{"compound": "InAl2NAs2", "space_group": "P3m1", "system": "(11-20) surface, 7.7 Å film", "method": "DFT-r2SCAN", "ionization potential (IP) [eV]": 5.5}
{"compound": "lithium bromide", "system": "(11-20)-oriented film, about 8 Å thick", "method": "MS2", "ionization potential (IP) [eV]": 7.5}